Computed values

Compound & Case & Functional & Remark & Result \\
\hline
diffusive transport of manganese in the bulk of ruthenium & - & GGA-PBEsol & the same calculation in r2SCAN missed its lab check & ΔE_sub of Mn relative to the most stable Mn state there 0.00 eV; energy of substitutional Mn paired with an Ru-site vacancy, relative to the lowest-energy Mn state there 3.13 eV \\
interfacial diffusion of Mn at the Cu(111)/Mo(110) coincidence interface & matched at 10:8 surface cells, rotated by 5.3°, Mo strained by 0.3% and -1.7% & r2SCAN meta-GGA & this method missed its lab check; an idealized interface & ΔE_sub of Mn relative to the most stable Mn state there 0.00 eV; energy of substitutional Mn paired with an Cu-site vacancy, relative to the lowest-energy Mn state there 0.87 eV \\